Simulation summary

We ran r2SCAN+rVV10 on HfCl4 adsorbed on a full inhibitor layer of acetic acid (bound by AcOH + OH* → C2H3O2* + H2O; 4.1 per nm²), less one molecule per cell, on amorphous MoO3 with 4.1 OH/nm² (model of the native oxide on Mo) (supercell area of 1.46 nm²) (remark: a better pose may have been missed; one patch of a glass that a learned potential made; the reference layer relaxed to a lower form) and found that its shortest hafnium–oxygen distance, from the molecule to an inhibitor is 2.44 Å, its shortest distance from the molecule's Hf to the surface's O is 2.20 Å, its elevation of the precursor's Hf above the highest non-hydrogen atom of the undisturbed layer is 0.4 Å and its Q_Bader(adsorbate) is -0.05 e.